DFT results

- orthorhombic ZnSiN2 (Pna21): r2SCAN+D3(BJ) (remark: without LO-TO splitting) highest zone-center phonon 956 cm⁻¹